Simulation summary

A Zn atom (bonded to 3 O; 2.89 Å from the defect) at interstitial H (charge +1; as a hydroxyl; nearest metals Zn at 2.6 Å, In at 2.6 Å, In at 2.7 Å, Zn at 2.9 Å and Zn at 3.1 Å) in reduced-density amorphous InGaZnO₄ (ρ = 5.24 g cm⁻³) was studied in r2SCAN (remark: such values missed their lab check; a learned potential made the glass), where its ⁶⁷Zn quadrupolar coupling constant C_Q equals 50.4 MHz and its quadrupolar asymmetry equals 0.34.